ordered Mg0.5Cd0.5S in P1 by DFT (r2SCAN) => mean electron effective mass 0.24 m_e
SrEuF4 in P4/mmm by DFT (r2SCAN) => mean electron effective mass 0.52 m_e
Ca6GeO8 in Fm-3m by DFT (r2SCAN) => mean electron effective mass 0.43 m_e
F6 Li2 Sn1 Zn1 in R3 by DFT (r2SCAN) => mean electron effective mass 0.80 m_e